According to GGA-PBEsol, a free-standing 2D crystal of In5GaSe6 (remark: doubtful) has an electron affinity of 4.28 eV.

At the HSE06@PBE level, a free-standing 2D crystal of MoSSe (remark: doubtful) shows an electron affinity of 3.12 eV.

At the GGA-PBE level, a free-standing 2D crystal of Hf2Zr3S10 shows an electron affinity of 5.24 eV.

At the HSE03 level, a sheet of GeSb2STe3 (+1.5% uniaxial strain in its plane, at right angles to a shortest lattice vector) (remark: doubtful) shows an electron affinity of 4.71 eV.